Computed values

| compound | space group | theory | result |
|---|---|---|---|
| Ca3Au4Si2 | C2/m | DFT-r2SCAN | colour CIELAB (L*) 82; colour CIELAB (a*) -1; colour CIELAB (b*) 5; colour CIELAB (C*) 5 |
| Nb2VFe3 | P63/mmc | DFT-r2SCAN | states at the Fermi level 0.54 per eV per atom |
| Sn1 Sr2 Te3 | Immm, no. 71 | r²SCAN+rVV10 | electron mass (along b) 0.054 m_e; electron mass (along a) 1.4 m_e; electron mass (along c) 12 m_e |
| C2 La1 Rh1 | Amm2, no. 38 | DFT-r2SCAN | nearest neighbours (C–C) 1.34 Å; nearest neighbours (Rh–C) 2.12 Å; nearest neighbours (La–C) 2.83 Å |